DFT results

Task: estimate the DD-PBE0 on HSE06 geometries result for the O_C–Ti_Si center in 4H-silicon carbide in P63mc (4H polytype, charge +1, spin 1/2, on the hexagonal site of C and the quasi-cubic site of Si, about Cs symmetry, nucleus: Si with 4 C at 1.86 to 1.91 Å, 3.24 Å from the atom with the most spin).
Answer: spin density integrated over the atom's Voronoi cell 0.013 electrons

Task: estimate the r²SCAN on HSE06 geometries result for the Nb_Hf–Si_Hf center in baddeleyite-type hafnium oxide (charge -2, spin 1/2, about C1 symmetry, nucleus: Si with 3 O at 1.65 to 1.70 Å, part of the defect, 3.71 Å from the atom with the most spin) (remark: may be spin-contaminated).
Answer: spin density integrated over the atom's Voronoi cell -0.598 electrons

Task: estimate the r²SCAN on HSE06 geometries result for Se on Si's site next to Se on Si's site in diamond cubic Si in Fd-3m (charge +1, spin 1/2, about D3d symmetry, nucleus: Se with 3 Si at 2.40 Å, part of the defect, 2.4 Å from the atom with the most spin, mean of 2 alike) (remark: probably depends on the cell's size; sensitive to the k-mesh).
Answer: spin density integrated over the atom's Voronoi cell 0.013 electrons